First-principles data

r2SCAN+U gives Co5Mn2O8 (No. 71) a formation energy of -1.48 eV per atom.